{"formula": "a-GeSe", "case": "reaction Ge-Se + H2 → Ge-H + H-Se of one molecule with one Ge-Se bond, at one 2.38 Å bond picked as typical, with the attacked Ge bonded to 2 Se and 2 Ge, and the leaving Se to 2 Ge at an angle of 105° to the bond, in the product", "xc": "r²SCAN+rVV10", "remark": "a learned potential made the glass", "distance from the attacked Ge to the leaving Se [Å]": 3.08, "distance from the attacked Ge to the molecule's attacking H [Å]": 1.55, "distance from the molecule's attacking H to the transferred H [Å]": 2.28, "distance from the leaving Se to the transferred H [Å]": 1.48}
{"formula": "Ir(C2H4)2Cp adsorbed on Ir(111) precovered with 1.2 (Cp) per nm²", "case": "supercell area of 1.61 nm²", "xc": "RPBE//rev-vdW-DF2", "remark": "the same calculation in rev-vdW-DF2 missed its lab check on clean surfaces; it binds differently on the clean surface", "change in adsorption energy from the clean surface (positive if weaker) [eV]": 0.09}
{"formula": "amorphous In2O3", "case": "one H2 molecule, at one cell's bottleneck, in a ring of 4 In and 4 O atoms, centred 1.74 Å from the nearest atom of the undisturbed glass, closest contact H to O 1.67 Å", "xc": "transition-state theory on r²SCAN+rVV10", "remark": "not checked against measurements; a learned potential made the glass; bonds of the glass change; for the intact gas, which may also react with the glass; uncertain by an order of magnitude or more; a real film may be far more permeable", "log10 of the permeability in mol/(m s Pa) (that cell's, dilute gas, 25 °C)": -50.0, "log10 of the permeability in mol/(m s Pa) (that cell's, dilute gas, 200 °C)": -36.6, "log10 of the permeability in mol/(m s Pa) (that cell's, dilute gas, 400 °C)": -29.8}
{"formula": "ZrO2 (zirconium dioxide)", "sg": "P21/c, monoclinic", "case": "tensile loading ∥ [001], lateral and shear stresses relaxed, baddeleyite structure, a < b < c, monoclinic angle β = 99°", "xc": "r²SCAN", "stiffness of the softest long-wavelength acoustic wave (at 7.5% tensile strain) [GPa]": 22.7}
{"formula": "an isolated pair of neutral La and Re atoms", "case": "lowest electronic state found, head-on collision, by centre-of-mass energy", "xc": "scalar-relativistic LDA", "remark": "not checked against measurements", "distance of closest approach (at 1000 eV) [Å]": 0.759, "distance of closest approach (at 3000 eV) [Å]": 0.562}
{"formula": "β-ZrF4(-111) slab", "case": "reaction Zr* + 4 F* + 3 HI(g) → Zr vacancy + ZrFI3(g) + 3 HF(g) at a top Zr atom (originally bonded to 6 F), 1.80 nm² supercell", "xc": "rev-vdW-DF2//r²SCAN+rVV10", "remark": "r2SCAN+rVV10 missed its lab check on which materials etch", "overall reaction energy per atom removed [eV]": 3.06}
{"formula": "TaN", "sg": "P-6m2", "case": "Cd on N's site", "xc": "r²SCAN", "remark": "a structure wasn't relaxed in its final electronic state", "Bader charge of Cd [e]": -0.70, "magnetic moment of Cd [μB]": 0.33, "relaxation volume [Å³]": 19.1, "shortest Cd-Ta distance [Å]": 2.42, "shortest Cd-N distance [Å]": 2.96}
{"formula": "GaN(10-10) slab with a single H adsorbed on every top-layer N and a single NH2 on every top-layer Ga", "case": "band of the symmetric N-H stretch of weakly hydrogen-bonded NH2 bonded to Ga (one mode per cell) at the reacting site after the step N-H* + HfCl4 → N-HfCl3* + HCl, 1.0 nm² surface cell", "xc": "r²SCAN+rVV10", "remark": "the product may have lower forms; rough for a hydrogen-bonded group", "anharmonic wavenumber (Morse estimate) [cm-1]": 3286}
{"formula": "dissociation of adsorbed Cu(hfac)(cod) into adsorbed Cu(cyclo[CCH2CH2CHCHCH2CH2CH])(hfac) and adsorbed H on Al-terminated θ-CuAl2(001) carrying 1.6 preadsorbed CH3CH(CH2)CH3 per nm²", "case": "1.83 nm² cell, cod: 1,5-cyclooctadiene, hfac: hexafluoroacetylacetonate", "xc": "rev-vdW-DF2", "remark": "this method missed its lab check on clean surfaces' barriers; the layer has a lower arrangement that the search missed; the barrier may be too high, as the path starts above the reactants' lowest state; the barrier may be too low, as DFT didn't follow the whole path; the clean surface was searched harder than the layer; the clean surface's value is doubtful; it binds differently on the clean surface", "energy of the transition state less that on the clean surface, both relative to the gas [eV]": -0.72}
{"formula": "baddeleyite-type hafnia", "case": "N incorporated on the O sublattice paired with Sc incorporated on the Hf sublattice (N_{O}–Sc_{Hf}), charge +1, spin 1/2, on the O site with 3 Hf at a mean 2.08 Å, about C1 symmetry, nucleus: Hf with 6 O at 2.05 to 2.24 Å and 1 N at 2.22 Å, 2.22 Å from the atom with the most spin", "xc": "HSE", "remark": "the isotropic part lacks core polarization", "principal ¹⁷⁷Hf hyperfine value (smallest in size) [MHz]": -17.6, "principal ¹⁷⁷Hf hyperfine value (middle in size) [MHz]": -18.3, "principal ¹⁷⁷Hf hyperfine value (largest in size) [MHz]": -20.8}
{"formula": "V2AlC (vanadium aluminum carbide)", "sg": "P63/mmc, hexagonal", "case": "Cr incorporated on the vanadium sublattice (Cr_{V})", "xc": "RPBE on r²SCAN geometries", "magnetic moment of Cr [μB]": 0}
{"formula": "an O vacancy near the interface of monoclinic HfO2(001) on amorphous SiO2", "case": "2.2 Å into the amorphous SiO2 from interface 1, total charge 0, reaction: among the atoms of Si-Si + HCl, a step that breaks Si-Si and Cl-H and forms Hf-Cl, Hf-O, Si-Cl, Si-O and Si-H", "xc": "HISS", "remark": "one path at one site in one model; a more direct path may be much lower; HSE06 and r2SCAN have different tops; r2SCAN's zero-point terms may not suit the hybrids; not checked against measurements", "energy of the transition state relative to the neutral site alone and HCl in the gas [eV]": 1.01}
{"formula": "α-quartz germania", "sg": "P3121, trigonal", "case": "Ge-site vacancy (V_{Ge}), spin state with total moment 1 μB for defect charge -1 and 0 μB for defect charge -2, metastable form of the defect at charge -1", "xc": "HSE", "remark": "one charge is never the lowest (negative U); such values missed their lab check", "relaxation energy (charge -2, from the geometry of charge -1) [eV]": 1.76}
{"formula": "freestanding (11-20)-oriented α-Al2O3 (corundum structure, R-3c) film 6 cation layers thick", "case": "nitrogen incorporated at both surfaces, 1 × (2 N replacing 3 O) per side in each 36 Å² surface cell, axes of the 4.8 × 4.8 × 13.0 Å cell", "xc": "r²SCAN+rVV10", "remark": "not checked against measurements", "effective coordination number in cation layer 1 (counted from the surface, mean of both faces)": 4.4, "effective coordination number in cation layer 2 (counted from the surface, mean of both faces)": 5.5, "effective coordination number in cation layer 3 (counted from the surface, mean of both faces)": 5.8}
{"formula": "O_i near the interfaces of HfO2 with a SiO2 interlayer on Si(001)", "case": "1.6 Å into the amorphous HfO2 from interface 2, the first interface of SiO2 with HfO2, bonded to 4 Hf at charge -2", "xc": "HSE", "remark": "one site in one model; shallow levels aren't counted", "stable charge across the gap of Si [e]": -2}
{"formula": "lone Hf adatom at a square-microfaceted A step on Os(0001)", "xc": "transition-state theory on r²SCAN+rVV10", "remark": "this method missed its lab check on barriers; the program warned about an electronic state", "rate per path of descending the step by a hop (25 °C) [s⁻¹]": 0.035, "rate per path of descending the step by a hop (100 °C) [s⁻¹]": 21, "rate per path of descending the step by a hop (250 °C) [s⁻¹]": 31000, "rate per path of descending the step by a hop (400 °C) [s⁻¹]": 1.7e+06}
{"formula": "bimolecular gas-phase exchange TaH2I3 + AlH3 → TaH3I2 + AlH2I", "xc": "PW6B95-D3(BJ)//ωB97X-D3(BJ)", "remark": "not checked against measurements; the saddle lies below the separated products", "activation enthalpy at 298 K (from separated reactants, singlet path) [kJ/mol]": -126.0}
{"formula": "rock-salt magnesia", "case": "Ti incorporated on the Mg sublattice paired with a Mg-site vacancy (Ti_{Mg}–V_{Mg}), charge +2, spin 1, about C2v symmetry, nucleus: O with 6 Mg at 2.08 to 2.14 Å, 2.95 Å from the atom with the most spin, mean of 4 alike", "xc": "r²SCAN on HSE06 geometries", "remark": "HSE06, which gave the structure, may spread the hole too far", "quadrupole coupling eQVzz/h of ¹⁷O [MHz]": -0.72, "net spin on the atom (in its Voronoi cell) [electrons]": 0.035}
{"formula": "a-In-Zn-O (cation ratio In:Zn = 1:1)", "case": "O atom (bonded to 3 In and 1 Zn at 2.05 to 2.40 Å), defect-free, melt-quenched sample 5", "xc": "r²SCAN with semicore states", "remark": "such values missed their lab check; a learned potential made the glass", "quadrupole coupling C_Q of ¹⁷O [MHz]": 3.82}
{"formula": "a-Ga-Zn-O (cation ratio Ga:Zn = 1:2)", "case": "Ga atom (bonded to 4 O; 2.59 Å from the defect) at interstitial H (charge +1; as a hydroxyl; nearest metals Zn at 2.3 Å, Zn at 2.5 Å, Ga at 2.6 Å, Zn at 2.8 Å and Zn at 2.9 Å)", "xc": "HSE06 on r²SCAN geometries", "remark": "such values missed their lab check; a learned potential made the glass", "quadrupole coupling C_Q of ⁷¹Ga [MHz]": 17.7}
{"formula": "Nb", "sg": "Im-3m", "case": "interstitial Cl at the 1/2⟨111⟩ edge dislocation, Burgers vector 1/2⟨111⟩, line along ⟨112⟩, glide plane (110), one defect per 8.0 Å of line", "xc": "RPBE on PBEsol geometries", "remark": "the same calculation in r2SCAN missed its lab check in other metals", "binding energy to the dislocation (positive if they attract) [eV]": 1.17}
{"formula": "a-Ga-Zn-O (cation ratio Ga:Zn = 1:5)", "case": "Zn atom (neighbours O at 1.89 and 1.95 Å; nearest metal Zn at 2.65 Å; 2.07 Å from the defect) with the most spin in its sphere at an O vacancy holding one H (charge 0; as H on metal; the missing O was bonded to 4 Zn; nearest metals Zn at 1.9 Å, Zn at 2.0 Å, Zn at 2.1 Å, Zn at 2.4 Å and Zn at 3.6 Å)", "xc": "HSE06 on r²SCAN geometries", "remark": "a learned potential made the glass; this form is never the stable one in HSE06", "net s spin on the atom (in its PAW sphere) [electrons]": 0.102, "net p spin on the atom (in its PAW sphere) [electrons]": 0.066, "net d spin on the atom (in its PAW sphere) [electrons]": 0.009}
{"formula": "TiSi2 (titanium disilicide)", "sg": "Fddd, orthorhombic", "case": "free-standing (001) nanofilm (thickness 2.98 nm), a < b < c setting, 14 atomic layers thick, ordered H adlayer of 5.1 atoms/nm² on the top surface, T = 300 K, transport along [1-10], projected onto atomic spheres", "xc": "r²SCAN", "share of the ballistic conductance (layer 6 from the top, Ti/Si) [%]": 7.5, "share of the ballistic conductance (layer 7 from the top, Ti/Si) [%]": 7.3, "share of the ballistic conductance (layer 8 from the top, Ti/Si) [%]": 7.2, "share of the ballistic conductance (layer 9 from the top, Ti/Si) [%]": 7.1, "share of the ballistic conductance (layer 10 from the top, Ti/Si) [%]": 6.5, "share of the ballistic conductance (layer 11 from the top, Ti/Si) [%]": 6.3}
{"formula": "otherwise clean GaAs(001) surface in its c(4×4)α reconstruction", "case": "reaction AsH2C(CH3)3(g) + Cl* → AsHC(CH3)3* + HCl(g) (exchange with a surface group; the molecule's H atom bonds to the surface group's Cl atom, and the rest of the molecule stays on the surface) at a surface Ga atom, an adjacent As H-terminated, middle dimer in its block, cell 1.28 nm²", "xc": "transition-state theory on HSE06-D3(BJ)//r²SCAN+rVV10", "remark": "not checked against measurements; the barrier may be largely the molecule's release from another site", "log10 of the rate constant of crossing the barrier in s⁻¹ (from the adsorbed state, 400 °C)": 0.5, "log10 of the rate constant of crossing the barrier in s⁻¹ (from the adsorbed state, 550 °C)": 2.8, "log10 of the rate constant of crossing the barrier in s⁻¹ (from the adsorbed state, 700 °C)": 4.4}